PBEsol run on CsScGeBr6 (space group P312), at 1 GPa (remark: without LO-TO splitting) finished: maximum zone-center phonon frequency (no LO-TO splitting) = 261 cm^-1
G0W0+BSE run on LiNaTeO4 (space group I-4) finished: binding energy of the lowest zero-momentum exciton = 2.684 eV, E_opt (first bright exciton) = 5.386 eV, real part of the complex refractive index at 589 nm with excitonic effects = 1.583